Relaxed structures from a DFT study of Al on Si's site next to a vacancy of N in Si3N4 (P63/m)

They can include metastable forms and reference structures, such as a clean host or a free molecule. Learned potentials proposed many of the starting structures, and made any amorphous part.

A periodic cell (AlN95Si71, charge -2), relaxed in HSE06:
167
Lattice="0 -13.173 0 11.4082 -6.5865 0 -3.8027 6.5865 11.6245" pbc="T T T"
N 8.618 -15.332 0.711
Si 5.296 -14.727 0.719
Si 10.025 -14.308 0.718
N 5.209 -12.982 0.725
N 1.385 -11.186 0.727
N 9.014 -11.18 0.722
Si -0.195 -10.499 0.726
Si 7.417 -10.502 0.725
N -0.007 -8.776 0.727
N 4.837 -8.755 0.741
N 7.645 -8.786 0.729
Si 1.587 -8.103 0.734
Si 9.268 -8.126 0.724
Si 6.26 -7.75 0.735
N 1.395 -6.384 0.729
N 9.035 -6.388 0.723
N 5.196 -4.667 0.728
Si 3.615 -3.942 0.726
N 3.765 -2.271 0.721
Al 2.066 -1.391 0.724
Si 7.795 -15.84 2.15
N 10.398 -17.584 2.181
N 6.205 -15.156 2.161
N 2.323 -13.365 2.239
N 10.004 -13.354 2.166
Si 5.173 -12.026 2.167
Si 2.207 -11.688 2.189
Si 9.865 -11.608 2.178
N 3.804 -10.972 2.184
N 6.594 -11.005 2.172
Si 4.016 -9.264 2.187
N 2.433 -8.545 2.186
N 10.093 -8.549 2.19
N 6.225 -6.801 2.191
Si 1.381 -5.431 2.185
Si 8.999 -5.438 2.175
Si 6.026 -5.077 2.181
N 2.813 -4.468 2.183
N 0.041 -4.362 2.212
N 7.615 -4.392 2.169
Si 0.394 -2.596 2.235
N 8.612 -15.335 3.591
Si 5.37 -14.699 3.61
Si 10.019 -14.314 3.608
N 5.218 -12.968 3.627
N 8.992 -11.194 3.628
Si -0.205 -10.493 3.635
Si 7.404 -10.502 3.624
N -0.012 -8.774 3.626
N 4.828 -8.756 3.64
N 7.622 -8.787 3.636
Si 1.585 -8.108 3.636
Si 9.232 -8.12 3.624
Si 6.243 -7.749 3.639
N 1.398 -6.387 3.643
N 9.023 -6.387 3.633
N 5.179 -4.62 3.629
Si 3.586 -3.907 3.626
N 3.787 -2.194 3.644
Si 2.392 -1.139 3.643
N 1.386 -11.156 3.651
N 1.026 -2.174 3.817
Si 7.803 -2.672 5.033
Si 5.182 -12.019 5.075
Si 2.213 -11.648 5.091
N 3.808 -10.97 5.09
N 6.589 -10.998 5.079
Si 4.012 -9.257 5.086
N 2.427 -8.552 5.09
N -1.419 -6.789 5.063
N 6.2 -6.793 5.09
Si 1.377 -5.434 5.092
Si 8.986 -5.435 5.081
Si -1.594 -5.066 5.084
Si 6.011 -5.066 5.079
N -0.006 -4.402 5.133
N 2.788 -4.427 5.087
N 7.603 -4.392 5.059
N -1.393 -1.985 5.115
N 6.213 -1.977 5.063
N 2.406 -0.189 5.124
N -1.019 2.173 5.086
Si 0.195 -2.683 5.173
N 8.615 -15.348 6.461
N 5.215 -12.967 6.53
N 1.378 -11.194 6.55
N 8.974 -11.197 6.533
Si -0.212 -10.5 6.542
Si 7.392 -10.498 6.535
N -0.008 -8.783 6.524
N 4.814 -8.756 6.541
Si 1.584 -8.108 6.543
Si -1.392 -7.739 6.515
Si 6.218 -7.739 6.544
N 1.413 -6.383 6.547
N 9.01 -6.383 6.537
N 5.171 -4.619 6.531
Si 3.584 -3.914 6.537
N 3.787 -2.198 6.537
Si 5.377 -1.523 6.518
N 7.593 -8.781 6.552
Si 9.186 -8.107 6.552
N 1.009 -2.169 6.612
Si 2.41 -1.15 6.554
N -1.397 -6.779 7.947
N 7.599 -4.401 7.943
Si 7.8 -2.681 7.901
Si 5.185 -12.023 7.988
N 3.806 -10.977 7.992
N 6.582 -10.993 7.988
Si 4.006 -9.259 7.994
N 2.421 -8.56 7.994
N 6.182 -6.79 7.992
Si 1.376 -5.433 8.001
Si -1.593 -5.065 7.99
Si 6.011 -5.063 7.984
N 0 -4.386 8.012
N 2.787 -4.417 7.996
Si 0.204 -2.672 8.041
N -1.385 -1.969 8.009
N 6.211 -1.984 7.957
N 2.403 -0.203 8.012
Si -2.425 1.155 7.991
Si 2.212 1.521 8
N -1.011 2.158 7.991
N -2.776 4.412 9.258
Si 7.399 -10.492 9.441
N -0.011 -8.782 9.421
N 4.81 -8.749 9.445
Si -1.408 -7.726 9.428
N 1.416 -6.383 9.447
N -2.422 -4.574 9.429
N 5.189 -4.607 9.44
Si 3.599 -3.916 9.45
N 3.818 -2.201 9.447
Si 5.427 -1.534 9.448
N -2.407 0.202 9.44
N 5.223 0.2 9.437
N 7.591 -8.773 9.452
Si 1.573 -8.113 9.451
Si 6.215 -7.727 9.451
N 1.023 -2.168 9.478
Si -2.221 -1.52 9.458
Si 2.44 -1.161 9.457
N 1.381 1.97 9.452
Si -0.213 2.679 9.451
N -1.477 -6.78 10.834
Si -3.411 3.992 10.839
Si 5.196 -12.025 10.896
N 3.814 -10.978 10.892
N 6.594 -10.996 10.895
Si 3.994 -9.253 10.895
N 2.405 -8.569 10.9
N 6.199 -6.767 10.893
Si 1.37 -5.441 10.908
Si -1.597 -5.104 10.89
Si 6.061 -5.021 10.891
N 0 -4.387 10.906
N 2.791 -4.42 10.902
N 7.646 -4.361 10.866
Si 0.212 -2.678 10.923
N -1.372 -1.959 10.908
N 6.288 -1.963 10.882
N 2.424 -0.214 10.905
Si -2.422 1.157 10.897
Si 2.224 1.51 10.9
N -0.989 2.119 10.894

A periodic cell (AlN95Si71, charge +2), relaxed in HSE06:
167
Lattice="0 -13.173 0 11.4082 -6.5865 0 -3.8027 6.5865 11.6245" pbc="T T T"
N 8.602 -15.321 0.726
Si 6.019 -14.388 0.726
Si 10.043 -14.325 0.725
Al 1.854 -13.896 0.726
N 5.26 -12.921 0.726
N 1.372 -11.265 0.727
N 8.955 -11.222 0.725
Si -0.204 -10.511 0.728
Si 7.387 -10.488 0.724
N 0.004 -8.791 0.728
N 7.609 -8.781 0.724
N 4.819 -8.716 0.728
Si 1.596 -8.121 0.728
Si 9.203 -8.124 0.725
Si 6.244 -7.738 0.727
N 1.439 -6.378 0.726
N 9.044 -6.394 0.726
N 5.189 -4.669 0.727
Si 3.532 -4.602 0.726
N 0.948 -2.235 0.725
N 10.392 -17.578 2.183
Si 7.889 -15.894 2.209
N 6.305 -15.111 2.193
N 10.001 -13.385 2.176
Si 5.173 -11.964 2.215
Si 9.783 -11.663 2.182
Si 2.227 -11.589 2.234
N 6.586 -10.982 2.183
N 3.813 -10.931 2.171
Si 4.024 -9.219 2.182
N 2.424 -8.552 2.183
N 10.019 -8.57 2.189
N 6.211 -6.796 2.186
Si 1.297 -5.474 2.213
Si 9.016 -5.457 2.182
Si 6.056 -5.089 2.214
N 2.777 -4.507 2.2
N -0.032 -4.413 2.188
N 7.627 -4.408 2.166
Si 0.184 -2.702 2.188
N 2.399 -13.285 2.288
N 3.806 -2.198 3.506
N 8.65 -15.363 3.645
Si 5.385 -14.672 3.629
Si 10.039 -14.32 3.642
N 5.21 -12.955 3.628
N 8.967 -11.213 3.634
Si 7.394 -10.492 3.643
N -0.004 -8.777 3.636
N 7.605 -8.781 3.641
N 4.819 -8.743 3.639
Si 1.589 -8.125 3.649
Si 9.196 -8.112 3.642
Si 6.231 -7.743 3.648
N 9.023 -6.384 3.636
N 5.196 -4.603 3.625
Si 3.609 -3.912 3.63
N 1.028 -2.202 3.624
Si 2.411 -1.146 3.632
N 1.379 -11.137 3.664
Si -0.219 -10.485 3.65
N 1.384 -6.402 3.65
Si 5.184 -12.012 5.097
Si 2.21 -11.654 5.097
N 3.802 -10.978 5.085
N 6.581 -10.991 5.087
Si 4.013 -9.26 5.089
N 2.428 -8.558 5.097
N -1.409 -6.791 5.085
N 6.199 -6.786 5.089
Si 1.379 -5.433 5.092
Si 8.989 -5.432 5.088
Si -1.593 -5.066 5.086
Si 6.019 -5.066 5.096
N 0.001 -4.394 5.085
N 2.791 -4.411 5.067
N 7.606 -4.39 5.076
Si 0.214 -2.677 5.087
Si 7.816 -2.676 5.092
N -1.37 -1.973 5.087
N 6.224 -1.968 5.066
N 2.392 -0.211 5.095
N -1.022 2.18 5.096
N 8.621 -15.349 6.537
N 5.214 -12.97 6.538
N 1.374 -11.202 6.548
N 8.978 -11.203 6.532
Si -0.21 -10.498 6.547
Si 7.395 -10.495 6.538
N 4.818 -8.757 6.539
N 7.606 -8.779 6.541
Si 1.591 -8.106 6.547
Si 9.2 -8.107 6.537
Si -1.385 -7.741 6.536
Si 6.226 -7.74 6.54
N 1.417 -6.382 6.54
N 9.019 -6.38 6.537
N 5.177 -4.61 6.535
Si 3.591 -3.909 6.53
N 1.023 -2.182 6.539
N 3.803 -2.195 6.507
Si 5.395 -1.52 6.531
Si 2.419 -1.156 6.54
N -0.001 -8.782 6.567
Si 5.187 -12.019 7.988
N 3.804 -10.977 7.999
N 6.583 -10.995 7.988
Si 4.014 -9.262 7.983
N 2.421 -8.556 8.011
N -1.409 -6.798 7.982
N 6.193 -6.786 7.989
Si 1.381 -5.425 7.981
Si -1.594 -5.067 7.979
Si 6.012 -5.063 7.987
N 0 -4.393 7.997
N 2.78 -4.405 7.981
N 7.606 -4.391 7.989
Si 0.212 -2.675 7.988
Si 7.817 -2.676 7.99
N -1.37 -1.968 7.987
N 6.231 -1.975 7.982
N 2.399 -0.203 7.992
Si -2.425 1.154 7.983
Si 2.218 1.518 7.985
N -1.013 2.178 8.01
Si 7.387 -10.484 9.43
N 4.847 -8.775 9.43
N 7.601 -8.776 9.449
Si 1.582 -8.086 9.448
Si -1.392 -7.732 9.444
Si 6.237 -7.732 9.433
N 1.41 -6.369 9.448
N -2.424 -4.551 9.415
N 5.165 -4.624 9.438
Si 3.59 -3.906 9.429
N 1.018 -2.16 9.441
N 3.802 -2.195 9.427
Si -2.213 -1.538 9.432
Si 5.392 -1.525 9.431
Si 2.428 -1.158 9.432
N -2.421 0.185 9.427
N 5.22 0.201 9.44
Si -0.193 2.674 9.447
N 1.393 1.982 9.455
N -2.777 4.387 9.452
N 0.003 -8.785 9.57
N -1.403 -6.699 10.788
Si -1.575 -5.002 10.844
Si 5.213 -12.044 10.895
N 3.824 -10.995 10.91
N 6.589 -10.991 10.897
Si 4.087 -9.308 10.867
N 2.502 -8.525 10.884
N 6.198 -6.797 10.899
Si 1.37 -5.377 10.861
Si 5.98 -5.076 10.892
N 2.783 -4.396 10.889
N 7.573 -4.412 10.887
N 0.011 -4.344 10.909
Si 7.789 -2.701 10.888
Si 0.221 -2.632 10.897
N -1.377 -1.965 10.898
N 6.215 -1.984 10.884
N 2.409 -0.211 10.893
Si -2.506 1.112 10.864
Si 2.254 1.496 10.865
N -1.025 2.08 10.878

A periodic cell (AlN95Si71, charge +1, net moment 1 μB), relaxed in HSE06:
167
Lattice="0 -13.173 0 11.4082 -6.5865 0 -3.8027 6.5865 11.6245" pbc="T T T"
N 8.628 -15.353 0.724
Si 5.595 -14.61 0.725
Si 10.036 -14.33 0.723
Al 2.178 -14.119 0.725
N 5.196 -12.967 0.725
N 1.385 -11.214 0.726
N 8.972 -11.209 0.724
Si -0.201 -10.505 0.726
Si 7.391 -10.498 0.724
N 0.004 -8.787 0.726
N 7.608 -8.785 0.725
N 4.824 -8.734 0.727
Si 1.593 -8.113 0.726
Si 9.203 -8.119 0.725
Si 6.238 -7.739 0.728
N 1.408 -6.384 0.725
N 9.031 -6.39 0.726
N 5.202 -4.633 0.727
Si 3.587 -4.147 0.726
N 0.984 -2.255 0.725
N 10.397 -17.583 2.182
Si 7.856 -15.872 2.185
N 6.257 -15.143 2.186
N 9.994 -13.384 2.173
Si 5.168 -11.997 2.199
Si 9.8 -11.661 2.179
Si 2.221 -11.608 2.211
N 6.584 -11.003 2.175
N 3.813 -10.945 2.176
Si 4.022 -9.234 2.18
N 2.428 -8.551 2.18
N 10.028 -8.566 2.184
N 6.207 -6.793 2.184
Si 1.343 -5.453 2.187
Si 9.008 -5.447 2.18
Si 6.044 -5.079 2.203
N -0.016 -4.41 2.193
N 2.787 -4.441 2.185
N 7.622 -4.401 2.174
Si 0.198 -2.697 2.185
N 2.42 -13.304 2.282
N 3.802 -2.193 3.543
N 8.629 -15.352 3.634
Si 5.39 -14.682 3.635
Si 10.029 -14.322 3.63
N 5.217 -12.963 3.634
N 8.972 -11.209 3.63
Si -0.214 -10.487 3.641
Si 7.392 -10.5 3.633
N -0.004 -8.774 3.634
N 7.605 -8.785 3.633
N 4.821 -8.749 3.637
Si 1.592 -8.113 3.637
Si 9.197 -8.112 3.636
Si 6.23 -7.743 3.641
N 1.411 -6.386 3.636
N 9.02 -6.385 3.635
N 5.187 -4.61 3.63
Si 3.603 -3.91 3.636
N 1.024 -2.189 3.631
Si 2.41 -1.14 3.645
N 1.379 -11.156 3.654
Si 5.185 -12.014 5.093
Si 2.21 -11.651 5.093
N 3.804 -10.978 5.086
N 6.583 -10.993 5.085
Si 4.014 -9.26 5.086
N 2.428 -8.557 5.089
N -1.41 -6.79 5.077
N 6.199 -6.789 5.088
Si 1.381 -5.43 5.085
Si 8.989 -5.433 5.086
Si -1.593 -5.065 5.082
Si 6.017 -5.067 5.093
N 0.001 -4.392 5.086
N 2.788 -4.406 5.077
N 7.606 -4.392 5.079
Si 0.212 -2.676 5.088
Si 7.814 -2.678 5.085
N -1.373 -1.973 5.087
N 6.224 -1.974 5.076
N 2.391 -0.207 5.105
N -1.022 2.181 5.09
N 8.62 -15.349 6.532
N 5.216 -12.969 6.539
N 1.374 -11.201 6.546
N 8.979 -11.2 6.53
Si -0.21 -10.497 6.541
Si 7.395 -10.495 6.536
N 4.819 -8.758 6.539
N 7.606 -8.779 6.539
Si 1.591 -8.105 6.538
Si 9.199 -8.106 6.539
Si -1.386 -7.74 6.526
Si 6.225 -7.74 6.54
N 1.416 -6.38 6.535
N 9.02 -6.379 6.539
N 5.177 -4.613 6.537
Si 3.592 -3.91 6.536
N 1.02 -2.18 6.542
N 3.802 -2.194 6.518
Si 5.394 -1.52 6.536
Si 2.418 -1.156 6.547
N -0.001 -8.78 6.555
Si 5.187 -12.019 7.991
N 3.804 -10.978 7.995
N 6.584 -10.993 7.988
Si 4.013 -9.263 7.987
N 2.422 -8.56 7.997
N -1.412 -6.794 7.969
N 6.194 -6.788 7.99
Si 1.381 -5.428 7.982
Si -1.594 -5.064 7.981
Si 6.013 -5.064 7.99
N 0 -4.392 7.994
N 2.782 -4.407 7.986
N 7.606 -4.391 7.987
Si 0.21 -2.675 7.993
Si 7.817 -2.676 7.988
N -1.372 -1.968 7.99
N 6.229 -1.975 7.986
N 2.398 -0.204 7.997
Si -2.422 1.156 7.989
Si 2.215 1.518 7.988
N -1.016 2.182 8
Si 7.392 -10.486 9.435
N 4.827 -8.764 9.438
N 7.602 -8.773 9.446
Si 1.587 -8.095 9.438
Si -1.392 -7.726 9.429
Si 6.227 -7.735 9.439
N 1.416 -6.377 9.441
N -2.424 -4.569 9.421
N 5.17 -4.622 9.441
Si 3.589 -3.914 9.44
N 1.019 -2.165 9.443
N 3.802 -2.199 9.439
Si -2.211 -1.526 9.44
Si 5.394 -1.526 9.439
Si 2.426 -1.157 9.442
N -2.393 0.201 9.439
N 5.218 0.201 9.442
N 1.384 1.977 9.449
Si -0.2 2.677 9.441
N -2.78 4.399 9.443
N -0.001 -8.78 9.531
N -1.383 -6.718 10.792
Si 5.206 -12.033 10.896
N 3.819 -10.988 10.901
N 6.594 -10.997 10.895
Si 4.054 -9.286 10.887
N 2.454 -8.556 10.887
N 6.191 -6.797 10.898
Si 1.365 -5.41 10.876
Si 5.997 -5.075 10.893
Si -1.582 -5.022 10.864
N 0.01 -4.359 10.902
N 2.782 -4.417 10.897
N 7.59 -4.41 10.881
Si 7.803 -2.696 10.89
Si 0.219 -2.648 10.899
N -1.374 -1.964 10.898
N 6.225 -1.98 10.89
N 2.404 -0.207 10.898
Si -2.46 1.133 10.888
Si 2.241 1.508 10.876
N -1.016 2.146 10.892

A periodic cell (AlN95Si71), relaxed in HSE06:
167
Lattice="0 -13.173 0 11.4082 -6.5865 0 -3.8027 6.5865 11.6245" pbc="T T T"
N 8.613 -15.343 0.723
Si 5.347 -14.767 0.724
Al 2.427 -14.276 0.725
Si 10.026 -14.33 0.722
N 5.156 -13.026 0.725
N 1.384 -11.21 0.726
N 8.986 -11.2 0.723
Si -0.198 -10.502 0.725
Si 7.394 -10.507 0.725
N 0.002 -8.78 0.725
N 4.825 -8.75 0.728
N 7.607 -8.789 0.726
Si 1.595 -8.102 0.726
Si 9.203 -8.115 0.726
Si 6.232 -7.742 0.729
N 1.431 -6.372 0.725
N 9.022 -6.386 0.726
N 5.189 -4.607 0.727
Si 3.626 -3.861 0.726
N 1.016 -2.236 0.725
N 10.394 -17.58 2.18
Si 7.812 -15.855 2.173
N 6.202 -15.175 2.175
N 9.995 -13.379 2.171
Si 5.165 -12.035 2.179
Si 9.821 -11.653 2.177
Si 2.22 -11.644 2.196
N 3.812 -10.965 2.176
N 6.583 -11.023 2.169
Si 4.019 -9.254 2.178
N 2.43 -8.554 2.178
N 10.035 -8.562 2.182
N 6.2 -6.791 2.181
Si 1.393 -5.417 2.172
Si 8.997 -5.436 2.179
Si 6.022 -5.069 2.187
N 0.003 -4.4 2.192
N 2.8 -4.37 2.167
N 7.611 -4.396 2.177
Si 0.218 -2.68 2.173
N 2.442 -13.333 2.266
N 8.61 -15.34 3.624
Si 5.39 -14.69 3.634
Si 10.02 -14.323 3.623
N 5.226 -12.969 3.638
N 1.378 -11.175 3.645
N 8.978 -11.204 3.626
Si -0.209 -10.488 3.635
Si 7.39 -10.507 3.624
N -0.003 -8.77 3.631
N 4.822 -8.757 3.634
N 7.603 -8.788 3.626
Si 1.594 -8.101 3.629
Si 9.198 -8.112 3.631
Si 6.228 -7.743 3.635
N 1.436 -6.37 3.623
N 9.018 -6.384 3.634
N 5.178 -4.618 3.634
Si 3.599 -3.904 3.635
N 1.018 -2.176 3.638
N 3.799 -2.188 3.586
Si 2.411 -1.136 3.649
Si 5.186 -12.017 5.087
Si 2.21 -11.651 5.09
N 3.804 -10.978 5.086
N 6.586 -10.995 5.083
Si 4.013 -9.261 5.084
N 2.428 -8.554 5.083
N -1.413 -6.79 5.072
N 6.199 -6.792 5.087
Si 1.384 -5.426 5.08
Si 8.988 -5.432 5.086
Si -1.593 -5.063 5.08
Si 6.014 -5.068 5.088
N 0 -4.391 5.087
N 2.787 -4.401 5.083
N 7.605 -4.393 5.08
Si 0.211 -2.674 5.086
Si 7.811 -2.677 5.081
N -1.377 -1.972 5.088
N 6.222 -1.976 5.083
N 2.39 -0.204 5.112
N -1.021 2.183 5.086
N 8.619 -15.349 6.529
N 5.217 -12.967 6.54
N 1.374 -11.2 6.544
N 8.979 -11.198 6.531
Si -0.21 -10.494 6.538
Si 7.395 -10.494 6.535
N -0.002 -8.778 6.543
N 4.818 -8.759 6.54
N 7.605 -8.778 6.538
Si 1.59 -8.103 6.534
Si 9.198 -8.105 6.54
Si -1.387 -7.74 6.522
Si 6.224 -7.74 6.54
N 1.415 -6.378 6.532
N 9.02 -6.378 6.541
N 5.177 -4.616 6.538
Si 3.593 -3.909 6.54
N 1.016 -2.178 6.544
N 3.801 -2.193 6.532
Si 5.393 -1.519 6.539
Si 2.416 -1.155 6.551
Si 5.186 -12.018 7.993
N 3.803 -10.978 7.994
N 6.584 -10.99 7.99
Si 4.009 -9.262 7.99
N 2.421 -8.561 7.989
N -1.414 -6.79 7.962
N 6.194 -6.79 7.992
Si 1.382 -5.43 7.986
Si -1.594 -5.064 7.984
Si 6.014 -5.064 7.992
N 0 -4.393 7.993
N 2.784 -4.409 7.991
N 7.606 -4.391 7.986
Si 0.209 -2.676 7.996
Si 7.816 -2.674 7.989
N -1.375 -1.967 7.994
N 6.227 -1.974 7.989
N 2.396 -0.206 8.001
Si -2.418 1.16 7.994
Si 2.212 1.519 7.993
N -1.017 2.186 7.994
Si 7.396 -10.487 9.44
N 4.808 -8.753 9.447
N 7.602 -8.77 9.444
Si 1.588 -8.103 9.438
Si -1.392 -7.722 9.425
Si 6.218 -7.736 9.445
N 1.424 -6.383 9.436
N -2.425 -4.588 9.43
N 5.176 -4.619 9.445
N 1.019 -2.172 9.447
Si -2.208 -1.515 9.447
Si 5.395 -1.526 9.446
Si 2.424 -1.157 9.45
N 5.215 0.202 9.444
N 1.376 1.969 9.446
Si -0.204 2.683 9.442
N -2.785 4.411 9.437
N -0.003 -8.774 9.488
Si 3.587 -3.921 9.45
N 3.8 -2.203 9.45
N -2.367 0.217 9.452
N -1.361 -6.747 10.808
Si 5.194 -12.022 10.898
N 3.809 -10.982 10.898
N 6.591 -10.993 10.896
Si 4.01 -9.268 10.898
N 2.4 -8.589 10.898
N 6.193 -6.792 10.898
Si 1.362 -5.449 10.895
Si -1.583 -5.058 10.879
Si 6.018 -5.067 10.895
N 0.009 -4.379 10.902
N 2.78 -4.437 10.905
N 7.609 -4.399 10.882
Si 0.216 -2.668 10.901
Si 7.823 -2.68 10.902
N -1.373 -1.967 10.899
N 6.232 -1.976 10.895
N 2.397 -0.204 10.902
Si -2.41 1.169 10.903
Si 2.219 1.518 10.893
N -1.003 2.217 10.91

A periodic cell (AlN95Si71), relaxed in HSE06:
167
Lattice="0 -13.173 0 11.4082 -6.5865 0 -3.8027 6.5865 11.6245" pbc="T T T"
N 8.605 -15.331 0.726
Si 5.333 -14.686 0.727
Si 2.511 -14.329 0.725
Si 10.022 -14.324 0.726
N 5.199 -12.959 0.728
N 1.375 -11.212 0.724
N 8.968 -11.203 0.728
Si -0.209 -10.496 0.723
Si 7.391 -10.488 0.729
N -0.003 -8.778 0.726
N 4.821 -8.75 0.727
N 7.611 -8.775 0.726
Si 1.588 -8.09 0.726
Si 9.205 -8.099 0.725
Si 6.229 -7.729 0.727
N 1.411 -6.366 0.726
N 9.009 -6.374 0.724
N 5.231 -4.586 0.726
Al 3.544 -3.931 0.725
N 1.098 -2.191 0.725
N 10.392 -17.584 2.171
Si 7.797 -15.841 2.172
N 6.187 -15.147 2.167
N 2.436 -13.384 2.176
N 9.996 -13.375 2.178
Si 5.181 -12.007 2.187
Si 2.219 -11.651 2.174
Si 9.807 -11.649 2.179
N 3.804 -10.967 2.178
N 6.584 -10.992 2.181
Si 4.012 -9.247 2.18
N 2.422 -8.551 2.18
N 10.058 -8.544 2.169
N 6.201 -6.785 2.182
Si 1.368 -5.426 2.197
Si 8.984 -5.425 2.177
Si 6.015 -5.055 2.174
N -0.016 -4.386 2.176
N 7.611 -4.381 2.192
Si 0.235 -2.68 2.179
N 2.72 -4.389 2.267
N 8.601 -15.328 3.624
Si 5.384 -14.688 3.635
Si 10.021 -14.325 3.629
N 5.213 -12.963 3.634
N 1.375 -11.216 3.624
N 8.975 -11.202 3.634
Si -0.211 -10.504 3.623
Si 7.394 -10.492 3.635
N -0.009 -8.788 3.632
N 4.822 -8.755 3.634
N 7.612 -8.778 3.627
Si 1.581 -8.107 3.635
Si 9.207 -8.103 3.624
Si 6.229 -7.734 3.632
N 1.383 -6.39 3.646
N 9.016 -6.379 3.626
N 5.178 -4.614 3.638
Si 3.581 -3.928 3.649
N 1.013 -2.159 3.638
N 3.798 -2.199 3.586
Si 2.421 -1.157 3.635
Si 5.184 -12.014 5.088
Si 2.215 -11.654 5.081
N 3.804 -10.974 5.081
N 6.586 -10.992 5.087
Si 4.012 -9.256 5.086
N 2.423 -8.559 5.086
N -1.411 -6.791 5.084
N 6.199 -6.79 5.088
Si 1.38 -5.431 5.091
Si 8.984 -5.431 5.08
Si -1.592 -5.064 5.085
Si 6.013 -5.064 5.087
N 0 -4.387 5.087
N 2.785 -4.412 5.112
N 7.605 -4.387 5.087
Si 0.208 -2.671 5.088
Si 7.809 -2.671 5.081
N -1.377 -1.969 5.083
N 6.221 -1.97 5.083
N 2.403 -0.207 5.083
N -1.019 2.174 5.073
N 8.618 -15.342 6.532
N 5.212 -12.965 6.539
N 1.377 -11.204 6.53
N 8.979 -11.204 6.54
Si -0.209 -10.502 6.522
Si 7.394 -10.497 6.54
N -0.003 -8.783 6.543
N 4.815 -8.756 6.542
N 7.602 -8.781 6.539
Si 1.587 -8.105 6.539
Si 9.194 -8.105 6.535
Si -1.383 -7.741 6.534
Si 6.223 -7.738 6.541
N 1.407 -6.38 6.545
N 9.011 -6.381 6.531
N 5.181 -4.614 6.545
N 1.015 -2.168 6.54
N 3.802 -2.195 6.532
Si 5.391 -1.518 6.54
Si 2.422 -1.154 6.539
Si 3.595 -3.913 6.551
Si 5.181 -12.016 7.992
N 3.802 -10.974 7.987
N 6.586 -10.998 7.992
Si 4.007 -9.257 7.994
N 2.417 -8.557 7.995
N -1.402 -6.793 7.989
N 6.193 -6.791 7.994
Si 1.381 -5.427 7.993
Si -1.589 -5.067 7.99
Si 6.016 -5.065 7.996
N 0 -4.387 7.994
N 2.783 -4.406 8.002
N 7.607 -4.387 7.993
Si 0.209 -2.669 7.993
Si 7.814 -2.672 7.987
N -1.38 -1.973 7.99
N 6.229 -1.968 7.991
N 2.399 -0.204 7.989
Si -2.423 1.155 7.984
Si 2.21 1.522 7.989
N -1.018 2.173 7.962
Si 7.393 -10.503 9.445
N 7.596 -8.788 9.445
Si 1.581 -8.102 9.443
Si -1.382 -7.743 9.439
Si 6.218 -7.739 9.448
N 1.409 -6.377 9.446
N -2.429 -4.63 9.448
N 5.174 -4.615 9.447
N 1.02 -2.168 9.444
Si -2.222 -1.521 9.44
Si 2.427 -1.148 9.446
N -2.42 0.196 9.43
N 5.214 0.208 9.445
N 1.375 1.972 9.437
Si -0.222 2.659 9.425
N -2.79 4.427 9.436
N -0.005 -8.786 9.489
N 4.798 -8.742 9.452
Si 3.593 -3.906 9.45
N 3.81 -2.191 9.45
Si 5.405 -1.516 9.45
N -1.082 2.197 10.808
Si 5.181 -12.011 10.895
N 3.808 -10.967 10.882
N 6.589 -10.997 10.898
Si 3.995 -9.255 10.903
N 2.384 -8.561 10.911
N -1.367 -6.798 10.898
N 6.193 -6.788 10.899
Si 1.378 -5.42 10.893
Si -1.584 -5.064 10.898
Si 6.005 -5.063 10.902
N 0 -4.38 10.898
N 2.781 -4.405 10.902
N 7.59 -4.386 10.903
Si 0.209 -2.66 10.898
Si 7.841 -2.68 10.896
N -1.381 -1.965 10.896
N 6.255 -1.957 10.905
N 2.398 -0.199 10.895
Si -2.434 1.161 10.879
Si 2.212 1.531 10.902
